Computed values

r²SCAN run on Ag4ZnGa2 in Immm finished: E_f = 0.0 eV/atom
r2SCAN+rVV10 run on CuTl2LiTe2 in Ibam, #72 finished: V_zz at the Cu nucleus = -0.33 ×10²¹ V/m², asymmetry parameter η of the Cu EFG tensor = 0.27, magnitude of the Cu quadrupole coupling constant = 1.76 MHz, highest-frequency Cu NQR line = 0.891 MHz, V_zz at the Te nucleus = -8.97 ×10²¹ V/m², asymmetry parameter η of the Te EFG tensor = 0.47
r2SCAN+U run on MgCr2O10P2 in P-1, #2 finished: calculated band-gap energy = 0.3 eV
r²SCAN run on Zn3V3C in Fd-3m, #227 finished: 3d-projected electron count per V site in the occupied bands = 4.0, centroid of the occupied V 3d PDOS (E_F = 0) = -1.98 eV, 3d-projected electron count per Zn site in the occupied bands = 9.9, centroid of the occupied Zn 3d PDOS (E_F = 0) = -7.70 eV, 2p-projected electron count per C site in the occupied bands = 3.4, centroid of the occupied C 2p PDOS (E_F = 0) = -4.24 eV